Formula & Space group & Case & Method & Remark & Result \\
\hline
half-Heusler BiPtYb & - & - & HSE & - & density of electronic states g(E) within roughly 0.4 eV on either side of the Fermi level 1.179 states/eV per atom \\
Al6NbTi & #123 & - & OFR2 & - & density of electronic states g(E) within roughly 0.4 eV on either side of the Fermi level 0.558 states/eV per atom; mixing energy relative to TiAl3 and NbAl3 in the Pm-3m structure 0.379 meV/atom \\
Nb2S5Se3W2 & #1 & substitutional Sb on the Se site (site 3 of 3), 1-in-6 replacement & r2SCAN+SOC & - & density of electronic states g(E) within roughly 0.4 eV on either side of the Fermi level 0.523 states/eV per atom \\
BiHfZr & #107 & neutral Bi vacancy, simulation box of 27 atoms & r²SCAN & - & density of electronic states g(E) within roughly 0.4 eV on either side of the Fermi level 0.803 states/eV per atom \\
AlMg5Sc6 & #65 & neutral Sc vacancy (next to 2 Al, 6 Mg and 6 Sc), simulation box of 36 atoms & r2SCAN+rVV10 & - & density of electronic states g(E) within roughly 0.4 eV on either side of the Fermi level 0.915 states/eV per atom \\
D024 Pt3Ti & #194 & substitutional Au on the Pt site (site 1 of 2), 1-in-24 replacement & GGA-PBEsol & - & density of electronic states g(E) within roughly 0.4 eV on either side of the Fermi level 0.582 states/eV per atom \\
Hf3TiBi2P2 & P3m1 & - & r2SCAN+SOC & - & density of electronic states g(E) within roughly 0.4 eV on either side of the Fermi level 0.328 states/eV per atom \\
Ir8Ni2V & #2 & - & GGA-PBEsol & - & density of electronic states g(E) within roughly 0.4 eV on either side of the Fermi level 0.983 states/eV per atom \\
Sr2Al3Sn & R-3m & - & SG4 & - & density of electronic states g(E) within roughly 0.4 eV on either side of the Fermi level 0.424 states/eV per atom \\
CdI2-type zirconium ditelluride & - & substitutional Sb on the Zr site, 1-in-9 replacement & OFR2 & - & density of electronic states g(E) within roughly 0.4 eV on either side of the Fermi level 0.287 states/eV per atom \\
InNi3 & #194 & substitutional Nb on the In site, 1-in-6 replacement & r²SCAN & - & density of electronic states g(E) within roughly 0.4 eV on either side of the Fermi level 0.951 states/eV per atom; largest single-site spin moment (m_max) 0.159 μ_B \\
Pb6SrY & #225 & substitutional Sn on the Pb site, 1-in-24 replacement & GGA-PBEsol & doubtful & density of electronic states g(E) within roughly 0.4 eV on either side of the Fermi level 0.445 states/eV per atom \\
Ge7Mn2Y3 & #65 & substitutional Si on the Ge site (site 2 of 4), 7.14% Si-doped & optB88-vdW & - & density of electronic states g(E) within roughly 0.4 eV on either side of the Fermi level 0.596 states/eV per atom \\
Mo3N6TiZr2 & #149 & neutral Ti antisite on the Mo site (site 1 of 3), simulation box of 36 atoms & r2SCAN-L & - & density of electronic states g(E) within roughly 0.4 eV on either side of the Fermi level 0.348 states/eV per atom \\
GaMg2O6Pt & #146 & neutral Mg vacancy (site 1 of 2), simulation box of 40 atoms & HSE & doubtful: the average over energy may be far from the value at the Fermi level itself, and can even change the other way & density of electronic states g(E) within roughly 0.4 eV on either side of the Fermi level 0.249 states/eV per atom \\
Ru6TaTi5 & #71 & - & TM & doubtful: the average over energy may be far from the value at the Fermi level itself, and can even change the other way & density of electronic states g(E) within roughly 0.4 eV on either side of the Fermi level 0.412 states/eV per atom \\